Calculated properties

Crystal & Space group & Case & Theory & Result \\
\hline
tetragonal Ba-Mg-Ga compound BaMgGa₃ & I4̄m2 & (100) face, 13.5 Å thick layer & PBEsol & work function 3.5 eV \\
monoclinic Rb₂ZnAsH & P2₁/m & (100) face, 13.4 Å thick layer & HSE06 & specific surface energy 0.1 J/m2 \\
monoclinic Zr-Ti-Ag compound ZrTiAg & Cm & - & vdW-DF-C09 & computed E_gap 0.0 eV \\
orthorhombic hafnium copper carbide (Hf₃CuC) & Cmcm & (110) face, 12.6 Å thick layer & r2SCAN & average nearest-neighbor distance 2.307 Å; geometric slab thickness excluding atomic radii 11.56 Å; minimum interatomic distance 2.078 Å \\